Computed values

Task: estimate the r²SCAN result for the Tl₂MnCl₂Br₄(101) surface (I4/mmm, tetragonal) (22.8 Å slab).
Answer: maximum local spin moment 3.093 μB

Q: What does r²SCAN give for the Ca₂FeN₂(001) surface (C2/m, monoclinic) (5.6 Å slab) (remark: not the ground state)?
A: The maximum local spin moment is 2.508 μB.